First-principles data

the Hg4Po3Te(110) surface [No. 6] was studied in r²SCAN+rVV10 (remark: perhaps lowered by a distortion), where its surface formation energy equals 0.17 J m-2.